Simulation summary

intermetallic La<sub>2</sub>RhIr<sub>3</sub>Ga<sub>4</sub> in P-4m2, No. 115 by r²SCAN -> ε<sub>2</sub>^inter(3 eV) 15, ε<sub>2</sub>^inter(5 eV) 7.3
barium strontium tin arsenide Ba<sub>2</sub>SrSn<sub>2</sub>As<sub>4</sub> in C2/m, No. 12 by r²SCAN+rVV10 -> ε<sub>2</sub>^inter(0.5 eV) 2.7, ε<sub>2</sub>^inter(0.75 eV) 5.2, ε<sub>2</sub>^inter(1 eV) 6.4, ε<sub>2</sub>^inter(1.25 eV) 6.9, ε<sub>2</sub>^inter(1.5 eV) 8.9, ε<sub>2</sub>^inter(2 eV) 10